{"compound": "pristine W(110)", "system": "MoCl5 adsorbed on a full inhibitor layer of ethanethiol (bound by EtSH → C2H5S* + ½ H2; 6.1 per nm²), less one molecule per cell,, 1.48 nm² cell", "method": "r²SCAN+rVV10", "remark": "the inhibitors move aside, over an unknown barrier", "shortest distance from the molecule's Mo to the surface's W [Å]": 2.68, "shortest distance from the molecule's Cl to the surface's W [Å]": 2.44, "height of the precursor's Mo above the undisturbed layer's top heavy atom [Å]": -2.4, "net Bader charge of the adsorbed molecule [e]": -1.94}